Relaxed structures from a DFT study of octafluorocyclobutane adsorbed on θ-TaN(0001), with a full layer of NH in the places of the next N

They can include metastable forms and reference structures, such as a clean host or a free molecule. Learned potentials proposed many of the starting structures, and made any amorphous part.

A slab (C4F8H12N48Ta48), relaxed in r2SCAN+rVV10 with the first 36 atoms held:
120
Lattice="10.1499 0 0 -5.0749 8.79 0 0 0 32" pbc="T T F"
Ta 0 0 5
Ta 5.075 0 5
Ta 2.537 1.465 5
Ta 7.612 1.465 5
Ta 0 2.93 5
Ta 5.075 2.93 5
Ta -2.537 4.395 5
Ta 2.537 4.395 5
Ta 0 5.86 5
Ta 5.075 5.86 5
Ta -2.537 7.325 5
Ta 2.537 7.325 5
N 3.383 0 6.44
N 8.458 0 6.44
N 0.846 1.465 6.44
N 5.921 1.465 6.44
N -1.692 2.93 6.44
N 3.383 2.93 6.44
N 0.846 4.395 6.44
N 5.921 4.395 6.44
N -1.692 5.86 6.44
N 3.383 5.86 6.44
N -4.229 7.325 6.44
N 0.846 7.325 6.44
Ta 0 0 7.88
Ta 5.075 0 7.88
Ta 2.537 1.465 7.88
Ta 7.612 1.465 7.88
Ta 0 2.93 7.88
Ta 5.075 2.93 7.88
Ta -2.537 4.395 7.88
Ta 2.537 4.395 7.88
Ta 0 5.86 7.88
Ta 5.075 5.86 7.88
Ta -2.537 7.325 7.88
Ta 2.537 7.325 7.88
N 3.383 0 9.313
N 8.458 -0.001 9.313
N 0.846 1.464 9.313
N 5.92 1.464 9.313
N -1.692 2.929 9.313
N 3.383 2.929 9.313
N 0.846 4.395 9.313
N 5.92 4.395 9.313
N -1.692 5.86 9.313
N 3.383 5.86 9.313
N -4.23 7.325 9.313
N 0.846 7.325 9.313
Ta 2.537 1.464 10.77
Ta 7.611 1.464 10.77
Ta -0.001 2.929 10.77
Ta 5.074 2.929 10.77
Ta 2.537 4.394 10.77
Ta 7.611 4.394 10.77
Ta -0.001 5.859 10.77
Ta 5.074 5.859 10.77
Ta -2.538 7.324 10.77
Ta 2.537 7.324 10.77
Ta -0.001 8.789 10.77
Ta 5.074 8.789 10.77
N 3.382 -0.001 12.175
N 0.845 1.464 12.175
N 5.92 1.464 12.175
N 3.383 2.929 12.175
N 8.458 2.929 12.175
N 0.846 4.394 12.175
N 5.92 4.394 12.175
N -1.692 5.859 12.175
N 3.383 5.859 12.175
N 0.845 7.324 12.175
N 5.92 7.324 12.175
N 3.383 8.789 12.175
Ta 2.536 1.463 13.639
Ta 7.61 1.462 13.636
Ta 0 2.929 13.636
Ta 5.074 2.928 13.639
Ta 2.537 4.393 13.639
Ta 7.611 4.393 13.638
Ta -0.001 5.858 13.637
Ta 5.074 5.859 13.638
Ta -2.54 7.324 13.636
Ta 2.536 7.323 13.639
Ta -0.002 8.788 13.639
Ta 5.073 8.789 13.639
N 3.383 0 14.872
N 8.458 0.002 14.873
N 0.845 1.466 14.872
N 5.921 1.465 14.872
N -1.69 2.929 14.865
N 3.384 2.931 14.873
N 0.847 4.395 14.871
N 5.921 4.396 14.871
N -1.691 5.862 14.866
N 3.384 5.861 14.873
N -4.228 7.326 14.872
N 0.845 7.326 14.873
H 3.385 0.005 15.884
H 8.461 0.009 15.885
H 0.848 1.474 15.884
H 5.925 1.468 15.884
H 3.387 2.936 15.885
H 8.467 2.913 15.874
H 0.848 4.398 15.882
H 5.923 4.404 15.883
H -1.689 5.888 15.875
H 3.387 5.867 15.885
H -4.224 7.333 15.884
H 0.848 7.33 15.885
F 7.066 3.043 17.813
F -0.423 2.916 17.924
F -0.381 5.572 17.857
F -3.042 5.7 17.878
C 7.587 3.547 18.937
C -0.989 3.497 18.986
C -2.512 5.12 18.959
C -0.939 5.07 18.963
F 6.992 3.005 20.001
F -0.38 5.613 20.046
F -0.509 2.964 20.112
F -3.031 5.654 20.068

A slab (C4F8H12N48Ta48), relaxed in r2SCAN+rVV10 with the first 36 atoms held:
120
Lattice="10.1499 0 0 -5.0749 8.79 0 0 0 32" pbc="T T F"
Ta 0 0 5
Ta 5.075 0 5
Ta 2.537 1.465 5
Ta 7.612 1.465 5
Ta 0 2.93 5
Ta 5.075 2.93 5
Ta -2.537 4.395 5
Ta 2.537 4.395 5
Ta 0 5.86 5
Ta 5.075 5.86 5
Ta -2.537 7.325 5
Ta 2.537 7.325 5
N 3.383 0 6.44
N 8.458 0 6.44
N 0.846 1.465 6.44
N 5.921 1.465 6.44
N -1.692 2.93 6.44
N 3.383 2.93 6.44
N 0.846 4.395 6.44
N 5.921 4.395 6.44
N -1.692 5.86 6.44
N 3.383 5.86 6.44
N -4.229 7.325 6.44
N 0.846 7.325 6.44
Ta 0 0 7.88
Ta 5.075 0 7.88
Ta 2.537 1.465 7.88
Ta 7.612 1.465 7.88
Ta 0 2.93 7.88
Ta 5.075 2.93 7.88
Ta -2.537 4.395 7.88
Ta 2.537 4.395 7.88
Ta 0 5.86 7.88
Ta 5.075 5.86 7.88
Ta -2.537 7.325 7.88
Ta 2.537 7.325 7.88
N 3.383 -0.001 9.313
N 8.458 -0.001 9.313
N 0.845 1.465 9.313
N 5.92 1.464 9.313
N -1.692 2.929 9.313
N 3.383 2.929 9.313
N 0.846 4.394 9.313
N 5.921 4.395 9.313
N -1.692 5.86 9.313
N 3.383 5.86 9.313
N -4.229 7.325 9.313
N 0.846 7.324 9.313
Ta 2.537 1.464 10.77
Ta 7.611 1.464 10.77
Ta -0.001 2.929 10.77
Ta 5.074 2.928 10.77
Ta 2.537 4.394 10.77
Ta 7.612 4.394 10.77
Ta -0.001 5.858 10.77
Ta 5.074 5.859 10.77
Ta -2.538 7.324 10.77
Ta 2.537 7.324 10.77
Ta -0.001 8.788 10.77
Ta 5.074 8.789 10.77
N 0.845 1.465 12.175
N 5.92 1.463 12.175
N 3.383 2.929 12.175
N 8.457 2.929 12.175
N 0.846 4.394 12.175
N 5.92 4.394 12.175
N -1.692 5.859 12.175
N 3.384 5.859 12.175
N 0.845 7.324 12.175
N 5.92 7.325 12.175
N -1.692 8.789 12.175
N 3.382 8.789 12.175
Ta 10.148 0 13.637
Ta 2.536 1.463 13.639
Ta 7.61 1.463 13.636
Ta -0.001 2.929 13.638
Ta 5.074 2.927 13.637
Ta 2.538 4.393 13.637
Ta 7.611 4.393 13.639
Ta 0 5.857 13.636
Ta 5.075 5.859 13.638
Ta -2.54 7.323 13.637
Ta 2.536 7.323 13.639
Ta -0.002 8.787 13.639
N 3.383 0 14.873
N 8.459 0.001 14.872
N 0.846 1.466 14.873
N 5.921 1.466 14.872
N 3.384 2.931 14.872
N 8.458 2.928 14.869
N 0.85 4.397 14.869
N 5.92 4.394 14.87
N -1.69 5.862 14.868
N 3.384 5.861 14.872
N -4.23 7.329 14.869
N 0.846 7.325 14.873
H 3.388 0.003 15.886
H 8.46 0.008 15.883
H 0.848 1.474 15.885
H 5.925 1.472 15.884
H 3.389 2.936 15.884
H 8.456 2.923 15.88
H 0.866 4.408 15.879
H 5.917 4.393 15.881
H -1.675 5.887 15.878
H 3.389 5.867 15.884
H -4.231 7.348 15.88
H 0.847 7.33 15.885
F -0.635 4.12 17.723
F 6.648 5.946 17.695
F 6.987 3.319 18.004
F -0.988 6.737 18.122
C -1.16 4.415 18.919
C -3.029 5.606 18.901
C 7.457 4.073 18.999
C -1.502 5.943 19.063
F -0.407 3.903 19.891
F 6.324 6.08 19.858
F 7.112 3.549 20.18
F -1.211 6.418 20.279

A slab (C4F8H12N48Ta48), relaxed in r2SCAN+rVV10 with the first 36 atoms held:
120
Lattice="10.1499 0 0 -5.0749 8.79 0 0 0 32" pbc="T T F"
Ta 0 0 5
Ta 5.075 0 5
Ta 2.537 1.465 5
Ta 7.612 1.465 5
Ta 0 2.93 5
Ta 5.075 2.93 5
Ta -2.537 4.395 5
Ta 2.537 4.395 5
Ta 0 5.86 5
Ta 5.075 5.86 5
Ta -2.537 7.325 5
Ta 2.537 7.325 5
N 3.383 0 6.44
N 8.458 0 6.44
N 0.846 1.465 6.44
N 5.921 1.465 6.44
N -1.692 2.93 6.44
N 3.383 2.93 6.44
N 0.846 4.395 6.44
N 5.921 4.395 6.44
N -1.692 5.86 6.44
N 3.383 5.86 6.44
N -4.229 7.325 6.44
N 0.846 7.325 6.44
Ta 0 0 7.88
Ta 5.075 0 7.88
Ta 2.537 1.465 7.88
Ta 7.612 1.465 7.88
Ta 0 2.93 7.88
Ta 5.075 2.93 7.88
Ta -2.537 4.395 7.88
Ta 2.537 4.395 7.88
Ta 0 5.86 7.88
Ta 5.075 5.86 7.88
Ta -2.537 7.325 7.88
Ta 2.537 7.325 7.88
N 3.383 -0.001 9.313
N 8.458 -0.001 9.313
N 0.845 1.464 9.313
N 5.92 1.464 9.313
N -1.692 2.929 9.313
N 3.383 2.929 9.313
N 0.846 4.395 9.313
N 5.921 4.395 9.313
N -1.692 5.859 9.313
N 3.383 5.86 9.313
N -4.229 7.325 9.313
N 0.846 7.324 9.313
Ta 2.537 1.464 10.77
Ta 7.612 1.464 10.77
Ta -0.001 2.929 10.77
Ta 5.074 2.929 10.77
Ta 2.537 4.394 10.77
Ta 7.611 4.394 10.77
Ta -0.001 5.859 10.77
Ta 5.074 5.859 10.77
Ta -2.538 7.324 10.77
Ta 2.536 7.324 10.77
Ta -0.001 8.789 10.77
Ta 5.074 8.789 10.77
N 0.845 1.464 12.175
N 5.92 1.464 12.175
N -1.692 2.929 12.175
N 3.383 2.929 12.175
N 0.846 4.394 12.175
N 5.92 4.394 12.175
N -1.692 5.859 12.175
N 3.383 5.86 12.175
N 0.845 7.324 12.175
N 5.92 7.324 12.175
N -1.692 8.789 12.175
N 3.383 8.789 12.175
Ta 2.537 1.463 13.638
Ta 7.611 1.463 13.637
Ta 0 2.929 13.637
Ta 5.074 2.928 13.639
Ta 2.537 4.394 13.638
Ta 7.612 4.393 13.639
Ta -0.001 5.858 13.637
Ta 5.074 5.859 13.637
Ta -2.539 7.323 13.637
Ta 2.536 7.324 13.639
Ta -0.002 8.788 13.637
Ta 5.074 8.788 13.639
N 3.384 0.001 14.872
N 8.458 0.001 14.873
N 0.846 1.466 14.872
N 5.922 1.464 14.87
N -1.69 2.93 14.87
N 3.382 2.931 14.87
N 0.846 4.396 14.872
N 5.921 4.396 14.869
N -1.691 5.863 14.87
N 3.385 5.861 14.873
N -4.229 7.325 14.873
N 0.846 7.326 14.872
H 3.387 0.008 15.884
H 8.461 0.009 15.885
H 0.849 1.471 15.884
H 5.929 1.463 15.88
H -1.682 2.928 15.88
H 3.375 2.94 15.881
H 0.848 4.403 15.884
H 5.915 4.42 15.879
H -1.684 5.881 15.88
H 3.392 5.866 15.885
H -4.227 7.328 15.885
H 0.85 7.332 15.884
F 4.919 2.78 17.733
F -2.284 4.474 17.726
F 7.406 1.865 18.027
F 5.387 5.377 18.139
C 5.449 3.049 18.933
C 7.371 4.153 18.928
C 6.964 2.638 19.021
C 5.86 4.559 19.081
F 4.668 2.57 19.899
F -1.968 4.589 19.891
F 7.278 2.096 20.203
F 5.583 5.046 20.297

A slab (C4F8H12N48Ta48), relaxed in r2SCAN+rVV10 with the first 36 atoms held:
120
Lattice="10.1499 0 0 -5.0749 8.79 0 0 0 32" pbc="T T F"
Ta 0 0 5
Ta 5.075 0 5
Ta 2.537 1.465 5
Ta 7.612 1.465 5
Ta 0 2.93 5
Ta 5.075 2.93 5
Ta -2.537 4.395 5
Ta 2.537 4.395 5
Ta 0 5.86 5
Ta 5.075 5.86 5
Ta -2.537 7.325 5
Ta 2.537 7.325 5
N 3.383 0 6.44
N 8.458 0 6.44
N 0.846 1.465 6.44
N 5.921 1.465 6.44
N -1.692 2.93 6.44
N 3.383 2.93 6.44
N 0.846 4.395 6.44
N 5.921 4.395 6.44
N -1.692 5.86 6.44
N 3.383 5.86 6.44
N -4.229 7.325 6.44
N 0.846 7.325 6.44
Ta 0 0 7.88
Ta 5.075 0 7.88
Ta 2.537 1.465 7.88
Ta 7.612 1.465 7.88
Ta 0 2.93 7.88
Ta 5.075 2.93 7.88
Ta -2.537 4.395 7.88
Ta 2.537 4.395 7.88
Ta 0 5.86 7.88
Ta 5.075 5.86 7.88
Ta -2.537 7.325 7.88
Ta 2.537 7.325 7.88
N 3.383 0 9.313
N 8.458 -0.001 9.313
N 0.846 1.464 9.313
N 5.92 1.464 9.313
N -1.692 2.929 9.313
N 3.383 2.929 9.313
N 0.846 4.395 9.313
N 5.92 4.395 9.313
N -1.692 5.86 9.313
N 3.383 5.86 9.313
N -4.229 7.325 9.313
N 0.845 7.324 9.313
Ta 2.537 1.464 10.77
Ta 7.611 1.464 10.77
Ta -0.001 2.929 10.77
Ta 5.074 2.929 10.77
Ta 2.537 4.394 10.77
Ta 7.611 4.394 10.77
Ta -0.001 5.859 10.77
Ta 5.074 5.859 10.77
Ta -2.538 7.324 10.77
Ta 2.536 7.324 10.77
Ta -0.001 8.789 10.77
Ta 5.074 8.789 10.77
N 3.382 -0.001 12.175
N 8.457 -0.001 12.175
N 0.846 1.464 12.175
N 5.92 1.464 12.175
N -1.692 2.929 12.175
N 3.383 2.929 12.175
N 0.846 4.394 12.175
N 5.92 4.395 12.175
N -1.692 5.859 12.175
N 3.383 5.86 12.175
N 0.845 7.324 12.175
N 5.92 7.325 12.175
Ta 2.537 1.463 13.639
Ta 7.61 1.463 13.637
Ta 0 2.929 13.636
Ta 5.074 2.928 13.638
Ta 2.538 4.393 13.638
Ta 7.611 4.393 13.638
Ta -0.001 5.857 13.638
Ta 5.074 5.859 13.637
Ta -2.54 7.324 13.636
Ta 2.536 7.324 13.639
Ta -0.002 8.787 13.638
Ta 5.073 8.789 13.638
N 3.383 0 14.872
N 8.459 0.002 14.873
N 0.846 1.466 14.872
N 5.921 1.465 14.871
N -1.689 2.93 14.868
N 3.384 2.931 14.873
N 0.848 4.395 14.87
N 5.92 4.397 14.87
N -1.692 5.863 14.867
N 3.384 5.861 14.872
N -4.229 7.326 14.872
N 0.845 7.325 14.873
H 3.384 0.004 15.884
H 8.464 0.01 15.885
H 0.847 1.473 15.884
H 5.922 1.465 15.883
H -1.676 2.918 15.878
H 3.388 2.936 15.885
H 0.855 4.395 15.881
H 5.92 4.409 15.881
H -1.692 5.884 15.877
H 3.387 5.867 15.884
H -4.224 7.333 15.884
H 0.847 7.328 15.885
F 6.835 2.995 17.733
F -0.549 5.097 17.831
F -3.156 5.645 17.951
F -0.741 2.463 18.186
C 7.266 3.409 18.931
C -1.118 4.752 18.994
C -2.676 4.966 18.995
C -1.337 3.201 19.125
F 6.501 2.899 19.895
F -0.468 5.321 20.009
F -3.121 5.499 20.138
F -1.028 2.738 20.341

A slab (C4F8H12N48Ta48), relaxed in rev-vdW-DF2 with the first 36 atoms held:
120
Lattice="10.1844 0 0 -5.0922 8.8199 0 0 0 32.1088" pbc="T T F"
Ta 0 0 5.017
Ta 5.092 0 5.017
Ta 2.546 1.47 5.017
Ta 7.638 1.47 5.017
Ta 0 2.94 5.017
Ta 5.092 2.94 5.017
Ta -2.546 4.41 5.017
Ta 2.546 4.41 5.017
Ta 0 5.88 5.017
Ta 5.092 5.88 5.017
Ta -2.546 7.35 5.017
Ta 2.546 7.35 5.017
N 3.394 0 6.462
N 8.487 0 6.462
N 0.849 1.47 6.462
N 5.941 1.47 6.462
N -1.698 2.94 6.462
N 3.395 2.94 6.462
N 0.849 4.41 6.462
N 5.941 4.41 6.462
N -1.698 5.88 6.462
N 3.394 5.88 6.462
N -4.243 7.35 6.462
N 0.849 7.35 6.462
Ta 0 0 7.907
Ta 5.092 0 7.907
Ta 2.546 1.47 7.907
Ta 7.638 1.47 7.907
Ta 0 2.94 7.907
Ta 5.092 2.94 7.907
Ta -2.546 4.41 7.907
Ta 2.546 4.41 7.907
Ta 0 5.88 7.907
Ta 5.092 5.88 7.907
Ta -2.546 7.35 7.907
Ta 2.546 7.35 7.907
N 3.395 0 9.345
N 8.487 0 9.345
N 0.849 1.47 9.345
N 5.941 1.47 9.345
N -1.697 2.94 9.345
N 3.395 2.94 9.345
N 0.849 4.41 9.345
N 5.941 4.41 9.345
N -1.697 5.88 9.345
N 3.395 5.88 9.345
N -4.244 7.35 9.345
N 0.849 7.35 9.345
Ta 0 -0.001 10.806
Ta 2.546 1.469 10.806
Ta 7.638 1.469 10.806
Ta 0 2.939 10.806
Ta 5.092 2.939 10.806
Ta -2.546 4.409 10.806
Ta 2.546 4.409 10.806
Ta 0 5.879 10.806
Ta 5.092 5.879 10.806
Ta -2.547 7.349 10.806
Ta 2.546 7.349 10.806
Ta -0.001 8.819 10.806
N 3.395 0 12.215
N 8.487 0 12.215
N 0.849 1.47 12.215
N 5.941 1.47 12.215
N -1.697 2.94 12.215
N 3.395 2.94 12.216
N 0.849 4.41 12.215
N 5.941 4.41 12.216
N -1.697 5.88 12.215
N 3.395 5.88 12.216
N 0.849 7.35 12.215
N -4.244 7.35 12.215
Ta 10.183 -0.001 13.683
Ta 2.546 1.469 13.683
Ta 7.637 1.468 13.68
Ta 0 2.939 13.681
Ta 5.092 2.939 13.683
Ta -2.546 4.409 13.682
Ta 2.547 4.409 13.682
Ta 0 5.879 13.681
Ta 5.092 5.879 13.683
Ta -2.547 7.35 13.681
Ta 2.546 7.349 13.683
Ta -0.001 8.818 13.683
N 3.395 0 14.923
N 8.488 0.002 14.923
N 0.849 1.471 14.923
N 5.942 1.471 14.923
N -1.696 2.94 14.917
N 3.396 2.941 14.923
N 0.85 4.411 14.921
N 5.941 4.411 14.923
N -1.696 5.882 14.917
N 3.396 5.881 14.923
N -4.242 7.351 14.923
N 0.849 7.351 14.923
H 3.397 0.005 15.945
H 8.489 0.007 15.945
H 0.852 1.476 15.945
H 5.946 1.474 15.944
H 3.398 2.946 15.945
H 8.491 2.927 15.936
H 0.854 4.416 15.942
H 5.944 4.415 15.944
H -1.692 5.904 15.936
H 3.399 5.886 15.945
H -4.239 7.358 15.944
H 0.852 7.355 15.945
F -0.302 3.082 18.01
F -2.991 5.713 18.034
F -0.309 5.757 18.043
F 7.202 3.038 18.057
C -0.839 3.612 19.127
C 7.763 3.597 19.148
C -2.437 5.179 19.141
C -0.855 5.194 19.139
F -0.272 3.061 20.215
F -2.989 5.726 20.239
F -0.316 5.733 20.248
F 7.241 3.054 20.263

A slab (C4F8H12N48Ta48), relaxed in vdW-DF2 with the first 36 atoms held:
120
Lattice="10.427 0 0 -5.2135 9.03 0 0 0 32.8736" pbc="T T F"
Ta 0 0 5.137
Ta 5.214 0 5.137
Ta 2.606 1.505 5.137
Ta 7.82 1.505 5.137
Ta 0 3.01 5.137
Ta 5.214 3.01 5.137
Ta -2.606 4.515 5.137
Ta 2.606 4.515 5.137
Ta 0 6.02 5.137
Ta 5.213 6.02 5.137
Ta -2.606 7.525 5.137
Ta 2.606 7.525 5.137
N 3.475 0 6.616
N 8.689 0 6.616
N 0.869 1.505 6.616
N 6.083 1.505 6.616
N -1.738 3.01 6.616
N 3.475 3.01 6.616
N 0.869 4.515 6.616
N 6.083 4.515 6.616
N -1.738 6.02 6.616
N 3.475 6.02 6.616
N -4.345 7.525 6.616
N 0.869 7.525 6.616
Ta 0 0 8.095
Ta 5.214 0 8.095
Ta 2.606 1.505 8.095
Ta 7.82 1.505 8.095
Ta 0 3.01 8.095
Ta 5.214 3.01 8.095
Ta -2.606 4.515 8.095
Ta 2.606 4.515 8.095
Ta 0 6.02 8.095
Ta 5.213 6.02 8.095
Ta -2.606 7.525 8.095
Ta 2.606 7.525 8.095
N 3.475 0 9.566
N 8.689 -0.001 9.566
N 0.869 1.504 9.566
N 6.082 1.504 9.566
N -1.738 3.009 9.566
N 3.475 3.009 9.566
N 0.869 4.514 9.566
N 6.082 4.514 9.566
N -1.738 6.019 9.566
N 3.475 6.019 9.566
N -4.345 7.525 9.566
N 0.869 7.525 9.566
Ta 2.606 1.504 11.065
Ta 7.819 1.504 11.064
Ta -0.001 3.009 11.064
Ta 5.213 3.009 11.065
Ta 2.606 4.514 11.065
Ta 7.819 4.514 11.064
Ta -0.001 6.019 11.065
Ta 5.213 6.019 11.065
Ta -2.608 7.524 11.065
Ta 2.606 7.524 11.065
Ta -0.001 9.029 11.065
Ta 5.213 9.029 11.065
N 3.475 -0.001 12.507
N 0.869 1.504 12.507
N 6.081 1.504 12.506
N 3.475 3.009 12.507
N 8.688 3.009 12.505
N 0.869 4.514 12.506
N 6.082 4.514 12.507
N -1.739 6.019 12.506
N 3.475 6.019 12.507
N 0.868 7.524 12.507
N 6.081 7.525 12.507
N 3.475 9.029 12.507
Ta 2.606 1.504 14.012
Ta 7.818 1.503 14.008
Ta 0 3.009 14.009
Ta 5.213 3.008 14.011
Ta 2.607 4.513 14.011
Ta 7.819 4.514 14.009
Ta 0 6.018 14.009
Ta 5.213 6.019 14.011
Ta -2.609 7.524 14.009
Ta 2.606 7.523 14.012
Ta -0.001 9.028 14.012
Ta 5.212 9.029 14.012
N 3.476 0 15.261
N 8.689 0.002 15.261
N 0.868 1.506 15.261
N 6.083 1.505 15.26
N -1.737 3.009 15.252
N 3.476 3.01 15.262
N 0.869 4.515 15.259
N 6.082 4.515 15.26
N -1.737 6.022 15.254
N 3.476 6.02 15.262
N -4.344 7.525 15.261
N 0.868 7.525 15.262
H 3.476 0.001 16.278
H 8.69 0.007 16.279
H 0.868 1.512 16.279
H 6.087 1.508 16.278
H 3.478 3.013 16.279
H 8.694 2.991 16.267
H 0.869 4.518 16.276
H 6.085 4.519 16.276
H -1.735 6.04 16.269
H 3.478 6.023 16.279
H -4.339 7.527 16.279
H 0.868 7.524 16.279
F 7.213 3.036 18.274
F -0.423 5.595 18.328
F -3.132 5.74 18.322
F -0.506 2.891 18.379
C 7.758 3.556 19.416
C -2.602 5.144 19.432
C -1.014 5.077 19.448
C -1.081 3.489 19.465
F 7.141 3.01 20.501
F -0.588 2.928 20.605
F -0.442 5.625 20.556
F -3.142 5.708 20.55
